Simulation summary

When BaCu<sub>2</sub>O<sub>3</sub> (C2/c, monoclinic) is calculated with r²SCAN, the magnetic moment is 0.00 Bohr magnetons per atom. When YPt<sub>2</sub>Ga<sub>3</sub> (Cmmm, orthorhombic) is calculated with r²SCAN, the magnetic moment is 0.00 Bohr magnetons per atom. When NaAlSbCl<sub>7</sub> (Cc, monoclinic) is calculated with GGA-PBE, the magnetic moment is 0.00 Bohr magnetons per atom. We ran r²SCAN on CsScTeS (Pnma, orthorhombic) and found that its magnetic moment is 0.00 Bohr magnetons per atom. We ran r²SCAN on Rb<sub>2</sub>NaPbAs<sub>2</sub> (Ibam, orthorhombic) and found that its magnetic moment is 0.00 Bohr magnetons per atom. We ran GGA-PBE on Ti<sub>5</sub>ON<sub>4</sub> (I4/m, tetragonal) and found that its magnetic moment is 0.00 Bohr magnetons per atom. When LiSrVO<sub>4</sub> (P6<sub>3</sub>, hexagonal) is calculated with r2SCAN+rVV10, the magnetic moment is 0.00 Bohr magnetons per atom. We ran r2SCAN+U on LiMn<sub>2</sub>Cl<sub>6</sub> (Fdd2, orthorhombic) and found that its magnetic moment is 1.00 Bohr magnetons per atom. When CsCuTe<sub>4</sub> (P2<sub>1</sub>/c, monoclinic) is calculated with r2SCAN+rVV10, the magnetic moment is 0.00 Bohr magnetons per atom. When NbMnH (P4/nmm, tetragonal) is calculated with r²SCAN, the magnetic moment is 0.00 Bohr magnetons per atom. We ran r2SCANh on AgZn<sub>3</sub>BS<sub>5</sub> (P1, triclinic) and found that its magnetic moment is 0.00 Bohr magnetons per atom. When NiTeI<sub>6</sub> (R3, rhombohedral) is calculated with r2SCAN+rVV10, the magnetic moment is 0.00 Bohr magnetons per atom. When LaErSeS<sub>2</sub> (Pnma, orthorhombic) is calculated with GGA-PBE (remark: 4f moments left out), the magnetic moment is 0.00 Bohr magnetons per atom. When LiCu<sub>2</sub>S<sub>2</sub> (P3m1, trigonal) is calculated with r²SCAN, the magnetic moment is 0.00 Bohr magnetons per atom. We ran r²SCAN on Fe<sub>5</sub>Ir<sub>3</sub> (Im-3m, cubic) and found that its magnetic moment is 2.30 Bohr magnetons per atom. We ran r²SCAN on KZr<sub>2</sub>As<sub>2</sub> (I4/mmm, tetragonal) and found that its magnetic moment is 0.00 Bohr magnetons per atom. We ran r2SCAN+rVV10 on K<sub>3</sub>Na<sub>2</sub>Se<sub>4</sub>I (R-3m, rhombohedral) and found that its magnetic moment is 0.00 Bohr magnetons per atom. We ran r²SCAN on LiNi<sub>8</sub> (I4/mmm, tetragonal) and found that its magnetic moment is 0.59 Bohr magnetons per atom. When LiZnBO3 (C2221) is calculated with r²SCAN, the magnetic moment is 0.00 Bohr magnetons per atom. We ran r²SCAN on NaAgF<sub>4</sub> (C2/m, monoclinic) and found that its magnetic moment is 0.00 Bohr magnetons per atom. When CoNiSi (P-62m, hexagonal) is calculated with GGA-PBE, the magnetic moment is 0.20 Bohr magnetons per atom. We ran GGA-PBE on ScSnS<sub>2</sub>Br (Pnma, orthorhombic) and found that its magnetic moment is 0.00 Bohr magnetons per atom. We ran r²SCAN on Hg<sub>9</sub>Te<sub>8</sub> (P3m1, trigonal) and found that its magnetic moment is 0.00 Bohr magnetons per atom. We ran GGA-PBE on DyAsS (Pnma) (remark: 4f moments left out) and found that its magnetic moment is 0.00 Bohr magnetons per atom.